Computed values

* dissociation of adsorbed Si3H8 into adsorbed SiH3SiH2 and SiH3 on the Si-terminated (112) surface of tetragonal WSi2 carrying 9.6 CO per nm², supercell area of 1.24 nm²: harmonic transition-state theory on RPBE//rev-vdW-DF2 (remark: the layer has a lower arrangement that the search missed; the surface itself rearranges; counts from the reactant's rearranged layer; the search may have missed a lower arrangement of the layer; may include a further rebuilding of the surface; the layer is metastable; a lower path may have been missed; no saddle, and the path may rise further) common logarithm of the reaction probability per surface collision from the gas phase at 300 °C, layer blocking not included -32.3
* the first transition state in the aqueous oxidation of the Si-Si bond of Si(SiH3)F2-SiH3 (a cluster model of silicon) by H2O2, 2 further explicit waters, etchant at 1 mol/L, multistep oxidation; at this point: Si-O forms and H transfer: B3LYP-D4/C-PCM interatomic distance r(Si-Si) for the bond to the departing group 2.361 Å, absolute value of the imaginary frequency 352 cm⁻¹, silicon–oxygen separation along the forming bond 1.936 Å, forming bond–leaving group bond angle 87 °
* Sn_Ti in a-TiB2, averaged over the different sites: PBEsol on r²SCAN geometries (remark: not checked against measurements; a learned potential made the glass; some hops differ from the host atom's; sites were chosen for an easy hop of the host's atom) binding energy to a neighboring Ti vacancy (positive = attractive) 0.39 eV
* NiSi(010) (clean surface, Pnma indexing, b = shortest axis), O atom (bonded to C and Ti, and to Ni of the surface) of intact adsorbed Ti(OiPr)4, coverage 0.44 × 10¹⁴ cm⁻²: RPBE ΔSCF on r²SCAN+rVV10 geometries (remark: not checked against measurements; the thin slab distorts; the surface is metastable, as it has a lower form; partly dissociated, with a bond stretched by over 18%) core-level O 1s binding-energy shift (relative to O bonded to C and Ti in gaseous Ti(OiPr)4, after adding the adsorbate-free surface's work function) -0.26 eV
* otherwise clean (10-10)-oriented GaN surface, reaction In(CH3)2* + H* → InCH3* + CH4(g) (elimination from an adsorbed fragment; the group's CH3 leaves with the other site's H) at two bonded surface atoms (Ga-H and N-In(CH3)2), 1.32 nm² supercell: r²SCAN+rVV10 (remark: not checked against measurements; the surface rearranged as it relaxed) net reaction energy to the desorbed, separated products 0.56 eV, ΔE_rxn (adsorbed products, before desorption) 0.27 eV, energy of desorption of the gaseous product 0.29 eV
* amorphous Al3O3N, reaction Al-N + HCl → Al-Cl + H-N of one molecule with one Al-N bond, at one 1.89 Å bond picked as typical, with the attacked Al bonded to 2 O and 2 N, and the leaving N to 4 Al at angles of 95°, 105° and 127° to the bond: r²SCAN+rVV10 (remark: this method missed its lab check on reaction energies; a learned potential made the glass; other bonds change too; the search is unsure in glasses with a metal; the molecule falls apart with no barrier) Gibbs free energy of reaction at 25 °C with each gas at 1 bar 2.52 eV, Gibbs free energy of reaction at 400 °C with each gas at 1 bar 3.16 eV, Gibbs free energy of reaction at 900 °C with each gas at 1 bar 3.98 eV
* bare wurtzite ZnO(10-10), surface Zn atom (bonded to 3 O, and to O of the adsorbate; 0.1 Å above the adsorbate-free surface's top heavy atom) beside the adsorbed product of the step MeOH → OMe* + H* (MeOH dissociates at a bond to H), coverage 0.75 per nm²: HSE06 ΔSCF on r²SCAN+rVV10 geometries (remark: the product may have lower forms) Zn 2p3/2 core-level shift with respect to the substrate line 0.10 eV
* freestanding ZrO2 membrane with (001) faces and 6 cation layers, derived from the antipolar orthorhombic Pbca polymorph, clean surfaces, biaxial strain ε = -3%, indices of the 10.1 × 5.3 × 5.1 Å bulk cell: PBEsol on r²SCAN+rVV10 geometries (remark: not checked against measurements; it may have no barrier to the lower form; only metastable) surface energy σ (mean of both faces, relative to the equally strained crystal) 1.68 J m⁻², E − E_bulk(monoclinic P21/c, unstrained) 551.4 meV per cation, absolute vacuum-level difference between the two surfaces 0.00 eV